Simulation summary

Task: estimate the HISS result for B substituting for Te in NiAs-type ScTe in #194 (12.5% B-doped).
Answer: DOS within ~0.4 eV of EF 0.379 states/eV per atom

Q: What does GGA-PBEsol give for the (11-20) surface of AgCuAl3 in P-3m1 (8.4 Å film)?
A: The DOS within ~0.2 eV of EF is 0.339 states/eV per atom.

Q: What does DD-r2SCANH give for Sb substituting for Bi in rhombohedral BiAlO3 in #161 (1-in-8 replacement)?
A: The calculated widest gap in the density of states around EF is 4.426 eV and the calculated E_LUMO − E_HOMO is 4.426 eV.

Task: estimate the GGA-PBEsol result for RuPt2Ni2Al5 (110) in #99 (thickness t = 8.5 Å).
Answer: electron work function 4.86 eV